Calculated properties

clean Co(0001) surface, surface Co atom (bonded to 9 Co, and to B of the adsorbate; level with the adsorbate-free surface's top heavy atom) beside the adsorbed product of the step BH3 → BH2* + H*, surface coverage 1.19 nm⁻²
functional: RPBE ΔSCF on r2SCAN+rVV10 geometries
remark: its lab check passed, but had no case like this; the product may have lower forms; about the mean of a spin-split line
Co 2p3/2 chemical shift referenced to the substrate's own Co 2p3/2 line: -0.08 eV

transition state of the gas-phase ligand exchange TaH3Cp2 + AlCl3 → TaH2Cp2Cl + AlHCl2, singlet PES
functional: ωB97X-D3(BJ)
Ta-H distance (breaking bond): 2.35 Å
Ta–H Mayer BO (bond being broken): 0.32
Al-Cl distance (breaking bond): 2.15 Å
Al–Cl Mayer BO (bond being broken): 0.93
Ta···Cl separation in the nascent bond: 3.24 Å
Ta–Cl Mayer bond order (forming bond): 0.27

amorphous Ni48Al12N40, melt-quenched, begun with parallel moments, atoms at rest
functional: LDA + Kubo-Greenwood on PBEsol geometries
remark: the same calculation in PBEsol missed its lab check on glasses; the true value may be far higher, owing to localization; some light atoms bonded to each other; partly a metal with trapped N2 molecules; its elements have begun to separate, so it may depend on the cell's size; not fully relaxed; a learned potential made the glass
spin-resolved residual resistivity, spin parallel to the initial moments: 630 μΩ-cm
single-channel residual resistivity for spin opposite to the starting moments: 630 μΩ-cm

4H-SiC (space group P6_3mc), O–Sc complex (O_C–Sc_Si), 4H polytype, charge +1, on the C site with 4 Si at 1.88 to 1.90 Å and the Si site with 4 C at 1.88 to 1.89 Å, atom: O with 3 Si at 1.92 to 1.93 Å and 1 Sc at 2.12 Å, part of the defect
functional: r2SCAN ΔSCF
remark: such values missed their lab check
O 1s core-level shift with respect to O_C in the +2 charge state: -0.41 eV
O 1s initial-state CLS vs. O_C (q = +2): -0.75 eV
core-hole screening contribution to the O 1s binding-energy shift with respect to substitutional O_C with charge +2: 0.34 eV

amorphous In-Ga-Zn-O (In:Ga:Zn = 2:1:3), O atom (bonded to 3 In and 1 Zn at 2.04 to 2.26 Å), pristine structure from quench run 7
functional: r²SCAN
remark: such values missed their lab check; a learned potential made the glass
¹⁷O quadrupole coupling C_Q (eQV_zz/h): 3.50 MHz
ηQ: 0.76

the aqueous cleavage of the Si-N bond of Si(NH2)2-NH in the ring Si(NH2)2NH(SiH2NH)3 (a cluster model of silicon nitride) by water (helped by H3PO4), 3 further explicit waters, etchant at 1 mol/L, an alternative to the lowest path found, associative path
functional: ωB97M-V/SMD//B3LYP-D4
remark: this method missed its lab check; ωB97M-V's Si-N barriers are far below those from measured etch rates
Gibbs free energy of activation ΔG‡ at 25 °C for the greatest climb from the reactants or any previously reached minimum: 63.0 kJ/mol

rhombohedral YOF, interstitial Ag atom, Δμi = 0 for all elements, relative to the elemental phases
functional: rev-vdW-DF2 with HSE06 band edges
remark: a lower state may be missing; not checked against measurements
defect formation energy at mid-gap: 4.19 eV
favoured charge state with the Fermi energy at the middle of the band gap: 1 e

pristine (0001) facet of β-phase Si3N4, N atom (in C6H18N3Si; bonded to 2 C and Si) of reacted SiH(NMe2)3 (split into C6H18N3Si (on N and Si) and H (on N)), surface coverage 0.67 nm⁻²
functional: r2SCAN+rVV10
remark: the surface is metastable, as it has a lower form; other products may be lower
shortest N–C bond length: 1.46 Å
d_max(N–C): 1.47 Å
N-Si bond distance: 1.76 Å
vertical offset Δz from the highest non-H atom of the pre-adsorption surface: 1.9 Å

pre-reaction complex of the gas-phase protolysis Rh(OH)Cl2 + H2O → Rh(OH)2Cl + HCl, multiplicity: singlet
functional: ωB97X-D3(BJ)
total Hirshfeld charge of the reactant 1 fragment: -0.18 e

complex of one nitrogen vacancy and 2 hydrogen atoms near the interface of Si3N4 on the polar surfaces of Al0.25Ga0.75N, a-Si3N4, 1.2 Å from interface 1 on metal-polar Al0.25Ga0.75N(0001)
functional: HSE
remark: one site in one model; not checked against measurements
reaction energy ΔE of passivation by atom exchange with H2 molecules, for a Fermi level in the middle of the Al0.25Ga0.75N band gap (ΔE < 0 if exothermic): -0.85 eV

HCO on acac-precovered Mo(110) (2.3 acac/nm²), 1.75 nm² cell, acac: acetylacetonate
functional: rev-vdW-DF2
remark: the layer rearranges into a higher form than its reference, and a lower one may exist; the layer has a lower arrangement that the search missed
sum of net atomic Bader charges over the adsorbate: -1.13 e
change in work function due to adsorption: 0.06 eV
highest adsorbate normal-mode frequency (harmonic approximation): 2945 cm^-1

the gas-phase insertion AlH(CH3)2 + SiHCl → AlH(SiHClCH3)(CH3)
functional: ωB97X-D3(BJ)
remark: an atom bridges the metal and another atom in the product
Al···C separation in the product after cleavage of this bond: 3.80 Å
MBO of the broken Al–C bond in the product: 0.00
r_Al–Si (new bond, product geometry): 2.39 Å
BO_Mayer(Al–Si) of the new bond in the product: 0.80
r_Si–C (new bond, product geometry): 1.87 Å
BO_Mayer(Si–C) of the new bond in the product: 1.14

Si2CN4 (space group Aea2), interstitial Ti atom
functional: r²SCAN
Bader charge of the Ti atom in charge state -3: 1.82 e

amorphous In-Zn mixed oxide with a molar In-to-Zn ratio of 1:5, In atom (neighbours O at 2.07, 2.17, 2.23, 2.41 and 2.45 Å; H at 1.78 Å; nearest metal Zn at 2.98 Å; 1.78 Å from the defect) at interstitial H (charge -1; as H on metal; nearest metals In at 1.8 Å, Zn at 2.7 Å, In at 2.8 Å, Zn at 2.9 Å and Zn at 2.9 Å)
functional: r²SCAN
remark: not checked against measurements; a learned potential made the glass; usually not the lowest form at this charge; includes a lasting rearrangement of the glass; without the cell's charged background, about 0.2 eV higher per unit of positive charge; with the core hole its sign may differ
initial-state In 1s core-level binding energy shift relative to the In average in the defect-free film: 0.03 eV
defect-induced initial-state shift in the In 1s binding energy of the same atom: -0.20 eV

rock salt MgO, Li–vacancy complex (Li_Mg–V_O), charge -1, atom: Li with 5 O at 2.08 to 2.17 Å, part of the defect
functional: r2SCAN ΔSCF
remark: such values missed their lab check, which had only other elements
Li 1s core-level shift with respect to Li_Mg in the -1 charge state: -0.35 eV
Li 1s initial-state CLS vs. Li_Mg (q = -1): 0.00 eV
core-hole screening contribution to the Li 1s binding-energy shift with respect to substitutional Li_Mg with charge -1: -0.35 eV

Sn at the coincidence interface of Ir(111) with O-terminated α-quartz SiO2(0001), one solute atom per 0.83 nm², matched at 13:4 surface cells, rotated by 13.9°, SiO2 strained by -0.4% and -0.4%
functional: GGA-PBEsol
remark: not checked against measurements; an idealized interface, with no sites tried inside the SiO2; the partner has distorted
ΔE_seg for the most stable segregation site, bulk Ir substitutional reference (negative = attractive): -1.99 eV

Si(111), with one OH on each top Si atom, Hf atom (bonded to 4 Cl, and to 2 O of the surface) of intact adsorbed HfCl4, coverage 0.87 per nm²
functional: HSE06 ΔSCF on r2SCAN+rVV10 geometries
remark: not checked against measurements; an idealized termination; less sure, as electrons probably drifted into a level that the hole pulls down; less sure for a transition metal in a compound
Hf 4f7/2 XPS peak shift in binding energy, referenced to Hf with 4 bonded Cl neighbours in HfCl4 vapour: -2.36 eV

ordered Hf0.5Zr0.5O2 (space group Pc), Al–C complex (Al_Hf–C_O), polar orthorhombic phase, Hf and Zr in alternate (001) planes, charge 0, spin 1/2, on the O site with 2 Hf and 1 Zr at a mean 2.11 Å, about C1 symmetry, nucleus: C with 1 O at 1.47 Å, 1 Al at 1.93 Å and 1 Zr at 2.31 Å, part of the defect and with the most spin
functional: DD-PBE0 on HSE06 geometries
carbon-13 contact hyperfine coupling: 78.7 MHz
axial component b of the carbon-13 hyperfine tensor (A∥ = a + 2b): 67.1 MHz
Voronoi spin population of the atom: 0.746 electrons

orthorhombic Ta3N5, Ir-for-Ta substitution, 8f site, CN = 6 (N), mean bond length 2.09 Å, with elemental-phase reservoirs
functional: HSE
remark: a hybrid suits this metal reservoir poorly; not checked against measurements
defect formation energy at the valence band maximum (q = 0): 7.07 eV
defect formation energy at the valence band maximum (q = -1): 8.08 eV
defect formation energy at the valence band maximum (q = -2): 9.66 eV

A-type La2O3, Al–vacancy complex (Al_La–V_O), charge +1, spin 1/2, on the O site with 6 La at a mean 2.73 Å, about Cs symmetry, nucleus: La with 6 O at 2.34 to 2.70 Å, with the most spin
functional: r2SCAN on HSE06 geometries
Voronoi spin population of the atom: 0.181 electrons

gaseous La(OAc)3, name: tris(acetato)lanthanum
functional: ωB97M-V//ωB97X-D3(BJ)
remark: not checked against measurements
first vertical ionization energy: 10.51 eV
adiabatic ionization potential with rearrangement of the cation: 9.41 eV

amorphous In-Zn mixed oxide with a molar In-to-Zn ratio of 5:1, Zn atom (bonded to 4 O at 1.94 to 2.06 Å), pristine structure from quench run 6
functional: HSE06 on r2SCAN geometries
remark: such values missed their lab check; a learned potential made the glass
⁶⁷Zn quadrupolar coupling constant C_Q: 12.1 MHz

single indium adatom on the clean (001) face of tetragonal W2N isostructural with β-Mo2N
functional: r2SCAN+rVV10
remark: this method missed its lab check on metal adatoms; the slab's magnetism may be an artefact; the surface is metastable, as it has a lower form
energy change on adsorbing an isolated atom on the surface (negative if bound): -3.508 eV

α-PbO2-type TiO2 with 1 B for Ti and 1 Ta for Ti in 16 formula units, lowest arrangement found, stress-free, space group P1
functional: r2SCAN+rVV10
remark: not checked against measurements; the α-PbO2-type cell's phonons weren't tested
average bond length dav of Ti: 1.936 Å
Ti effective coordination number: 5.4
average bond length dav of Ta: 1.976 Å
Ta effective coordination number: 5.8
average bond length dav of B: 1.388 Å
B effective coordination number: 3